Computed values

| crystal | case | theory | remark | result |
|---|---|---|---|---|
| a-InGaZnO<sub>4</sub> model prepared by cooling at 270 K/ps | O atom (neighbours Ga at 1.96 Å (which has 4 O), Zn at 2.04 Å (4 O), Zn at 2.05 Å (4 O), In at 2.12 Å (5 O); 2.32 Å from the defect) at an O vacancy (charge +2; the missing O was bonded to 2 In and 1 Zn; nearest metals Zn at 2.0 Å, In at 2.5 Å, In at 2.6 Å, Zn at 2.8 Å and Zn at 3.0 Å), 1 eV broadening, energy scale calibrated to ZnO's measured peak | r2SCAN with half a core hole | not checked against measurements; a learned potential made the glass; includes a lasting rearrangement of the glass | height of the only peak in the O K-edge absorption cross-section 1.46 Mb |
| hydroxylated (101) surface of α-cristobalite SiO<sub>2</sub> with 4.9 single silanol groups nm⁻² | etch step (*NH)2(*O)SiF + HF(g) + H2O(g) → (*NH)(*O)SiF2···*NH2 + H2O(g) (HF adding across the Si-N back bond, with H2O as the proton's relay; NH in place of two of the site's O neighbours), 1.63 nm² cell | ωB97M-V//r2SCAN+rVV10 with a CCSD(T) cluster correction | not checked against measurements; a better way to the gas may need less | desorption energy of the volatile product 0.53 eV |